Task: estimate the r2SCAN result for B_C (site 2 of 6) in monoclinic ordered HfTa1.5Nb0.5C3 (Pm, monoclinic) (1 out of 12).
Answer: unit-cell edge length a 5.551 Å, unit-cell parameter b 3.203 Å, lattice parameter c 7.852 Å, ⟨d_NN⟩ (dopant site, 6-fold coordination) 2.291 Å and atomic volume change ΔΩ/Ω_0 0.755 %

Task: estimate the r2SCAN result for the (10-10) surface plane of beta-diniobium nitride (slab thickness = 13.7 Å) (remark: doubtful: it includes the strain energy of another functional's geometry).
Answer: γ_surf 2.9 J/m2